Calculations on an F atom (bonded to B; accepting an H bond from O; one of 2 alike) of intact adsorbed BF3 on hydroxylated monoclinic HfO2(001) surface (7.6 bridging OH/nm²) (at a coverage of 0.95/nm²) with r²SCAN+rVV10 yield a F-B bond distance of 1.38 Å, a H···acceptor distance of the hydrogen bond accepted from O of 2.04 Å and a perpendicular height above the outermost heavy atom of the adsorbate-free substrate of 1.9 Å.